compound  system  functional  result
gaseous AsH2(SMe)  -  PBE0-D3(BJ)  central-atom-to-ligand As-H distance 1.525 angstrom; central-atom-to-ligand As-S distance 2.226 angstrom; intrinsic atomic orbital charge on the central As 0.19 e; Bader charge of the central As atom 0.83 e
gaseous AsH(NHMe)2⁺  doublet, cation of: bis(methylamino)arsine  ωB97X-D3(BJ)  central atom–ligand distance d(As–H) 1.518 angstrom; shortest distance from the central arsenic atom to a ligand nitrogen atom 1.775 angstrom; longest As–N distance from the central atom to a ligand 1.844 angstrom; H-As-N bond angle (min.) 95 °; largest H–As–N bond angle 105 °; N-As-N bond angle 102 °
gaseous AsH2(SiMe3)⁺  doublet, cation of: (trimethylsilyl)arsine  ωB97X-D3(BJ)  central atom–ligand distance d(As–H) 1.502 angstrom; As–Si interatomic distance 2.456 angstrom; H-As-H bond angle 102 °; H–As–Si angle 119 °